With hybrid DFT (HSE06), we obtain for Bi4O4TeS (Cmmm) (remark: doubtful: the cell and its end members may not have kept one structure) a mixing energy relative to Bi2O2Te and Bi2O2S in the I4/mmm structure of 22.02 meV per atom.